First-principles data

Calculations on Ti2MoN3 (space group Immm) (at 12 GPa) with GGA-PBEsol yield a density of states within about 0.2 eV of the Fermi level of 0.435 states/eV per atom.